Computed values

Calculations on LaGaPb (P63/mmc) with MACE-MPA-0 (machine-learned potential) yield a formation energy of -0.45 eV/atom.